Relaxed structures from a DFT study of N on O's site next to Si on Y's site in Y2O3 (Ia-3); on the Y site with 6 O at a mean 2.28 Å

They can include metastable forms, forms that only their symmetry keeps from distorting, and reference structures, such as a clean host or a free molecule. Many lattices were held, and may come from another functional. Learned potentials proposed many of the starting structures, and made any amorphous part.

A supercell with the defect (1 N, 95 O, 1 Si and 63 Y atoms, charge -1, net moment 1 μB), relaxed in HSE06:
160
Lattice="0 -10.6089 -10.6089 -10.6089 10.6089 0 10.6089 0 -10.6089" pbc="T T T"
O 6.789 -6.682 -20.174
O 9.482 -9.116 -19.809
O 1.395 -1.102 -19.644
Y 7.618 -5.305 -18.563
Y -2.315 0.005 -18.569
Y 0.044 2.618 -18.273
Y 5.301 -2.633 -18.228
O 9.234 -6.348 -17.403
O 3.93 -4.255 -17.404
O 6.353 -6.793 -17.295
O 1.041 -3.821 -17.271
O -1.058 -1.495 -17.279
O 1.385 1.034 -17.345
O 6.793 -3.917 -16.958
O 3.812 -1.376 -16.972
O -1.489 1.376 -16.938
Y 7.962 -7.613 -15.921
Y 0.005 -5.325 -15.896
Y 5.31 -5.307 -15.915
Y 2.653 -3.001 -15.918
Y -2.655 -2.309 -15.913
Y -0.007 0.001 -15.909
Y 2.646 2.306 -15.909
O 3.814 -6.726 -14.861
O -1.484 -3.917 -14.873
O 9.124 -3.918 -14.87
O 1.487 -1.39 -14.864
O -3.894 1.369 -14.872
O 4.257 -3.836 -14.53
O -4.278 -1.501 -14.533
O 6.364 -1.488 -14.53
O 1.042 1.486 -14.516
O -1.045 3.816 -14.534
O 6.668 -6.37 -14.415
O 1.382 -4.28 -14.398
O -1.398 -1.044 -14.412
O 3.925 1.042 -14.424
O 3.743 -9.699 -14.268
Y 5.273 -7.957 -13.589
Y -0.005 -2.654 -13.613
Y -2.312 -5.305 -13.255
Y -3.024 -0.001 -13.271
Y 2.301 -0.001 -13.264
Y 7.636 -0.001 -13.257
Y -2.3 5.315 -13.267
Y 2.999 -5.335 -13.246
Y 0.042 -8.014 -13.002
Y -5.343 -2.655 -12.934
Y 5.308 -2.657 -12.919
Y -0.005 2.653 -12.912
O 1.813 -9.647 -12.325
O -6.885 -0.929 -12.319
O 1.396 -6.459 -12.085
O 6.667 -4.262 -12.1
O -3.949 -4.238 -12.106
O 3.925 -1.048 -12.111
O -1.393 1.034 -12.108
O 1.381 4.261 -12.107
O 4.271 -6.801 -11.979
O -1.057 -3.801 -11.992
O 1.041 -1.486 -11.996
O -4.261 1.494 -12.002
O 6.369 1.486 -11.997
O 4.26 3.823 -11.987
O -1.091 6.744 -11.997
O -1.49 -6.677 -11.654
O 3.802 -3.935 -11.657
O -3.89 -1.375 -11.671
O 6.8 -1.379 -11.66
O 1.487 1.381 -11.651
O -1.488 3.908 -11.653
Y 2.626 -7.664 -10.552
Y -5.306 -5.3 -10.606
Y -0.004 -5.313 -10.617
Y 5.298 -5.31 -10.611
Y -2.666 -2.991 -10.613
Y -8.027 -2.334 -10.594
Y 2.65 -2.302 -10.618
Y -10.521 -0.003 -10.603
Y -5.321 0.04 -10.619
Y -0.003 0 -10.612
Y 5.312 0.001 -10.618
Y -2.647 2.3 -10.612
Y 7.98 2.309 -10.612
Y 2.647 3.003 -10.606
Y -0.005 5.311 -10.616
Y -2.632 7.617 -10.614
O 1.487 -3.9 -9.565
O -1.496 -1.378 -9.575
O -6.729 1.397 -9.584
O 3.817 1.385 -9.569
O -3.816 3.919 -9.562
O 1.498 6.65 -9.539
O -1.491 9.243 -9.537
O -6.342 -1.466 -9.288
O 1.034 -6.699 -9.209
O -4.262 -3.81 -9.231
O 4.268 -1.498 -9.25
O -1.046 1.491 -9.235
O 1.039 3.802 -9.236
O -4.255 6.787 -9.232
O -1.386 -4.249 -9.13
O 1.383 -1.04 -9.138
O -3.924 1.026 -9.143
O 6.658 1.036 -9.118
O -6.712 4.236 -9.123
O 3.927 4.258 -9.12
O -1.382 6.342 -9.123
Y 0.005 -2.64 -8.302
Y 5.308 2.647 -8.301
Y -5.292 2.653 -8.303
Y -0.009 7.954 -8.294
Y -7.643 0.046 -7.996
Y 3.006 -0.002 -7.975
Y -2.993 5.303 -7.956
Y 2.308 5.301 -7.956
Y 2.299 -5.271 -7.936
Y -2.289 0 -7.938
Y -0.001 2.637 -7.599
Y -5.309 7.945 -7.617
O 1.396 1.025 -6.851
O -3.92 -1.041 -6.796
O -1.373 4.262 -6.783
O -6.677 6.363 -6.779
O -3.95 9.567 -6.771
O 1.059 -3.759 -6.651
O -1.018 -1.475 -6.675
O -6.347 1.504 -6.686
O 4.27 1.477 -6.652
O -4.249 3.813 -6.684
O 3.816 -1.387 -6.39
O -1.503 1.381 -6.363
O 1.508 3.936 -6.38
O -3.812 6.682 -6.352
O -9.109 3.935 -6.345
Y 0.004 -5.279 -5.298
Y -2.615 -2.297 -5.296
Y -5.305 -0.001 -5.311
Y 2.594 2.315 -5.322
Y -2.638 2.996 -5.294
Y -5.313 5.298 -5.313
Y -5.343 10.564 -5.309
Y 0.081 0.041 -5.223
Y -7.945 7.699 -5.215
O -3.809 1.376 -4.254
O 0.791 1.836 -4.25
O -6.799 3.924 -4.251
N 1.797 -1.111 -3.87
O -1.098 3.862 -3.89
O -6.335 6.782 -3.925
O -1.349 -1.035 -3.809
O -3.942 4.261 -3.81
O -9.221 6.392 -3.799
Y -5.301 2.651 -2.999
Y 0.073 -2.569 -2.906
Si 2.645 -0.078 -2.76
Y -7.614 5.307 -2.656
O -1.318 1.048 -1.478
O -6.798 6.713 -1.053
O -9.79 8.84 -1.062
